| formula | space group | system | theory | electron affinity [eV] |
|---|---|---|---|---|
| LaCuO3 | Ama2 | (010) surface, 6.3 Å film | r2SCAN+rVV10 | 3.95 |
| rhombohedral magnesium cadmium zinc telluride (Mg<sub>2</sub>CdZnTe<sub>4</sub>) | R3m | (11-20) surface plane, 4.5 Å film | r2SCAN | 2.96 |